{"compound": "tetragonal TlSn₂I₅", "space_group": "I4/mcm, #140", "method": "HSE06", "calculated smallest direct band-gap energy E_g,dir [eV]": 2.05}
{"compound": "cubic PbP", "space_group": "Fm3̄m, #225", "method": "r2SCAN", "magnetic moment [μB per atom]": 0.00}